Simulation summary

Within rev-vdW-DF2, the band of the Si-O stretch of OH bonded to Si (mixed with the bend of OH bonded to Si; motion of the slab's own bonds; the higher in wavenumber of 2 such; one mode per cell) at the reacting site before the step O-SiHCl2* + H2O → O-SiHCl(OH)* + HCl (earlier: SiHCl3 binds at O-H and loses Cl as HCl) on amorphous SiO2 surface carrying 4.1 × 10¹⁴ OH/cm² (1.5 nm² cell) (remark: not checked against measurements; one small patch, and a learned potential made the glass) is found to have an IR intensity per cell with the field normal to the surface of 1.5 km/mol.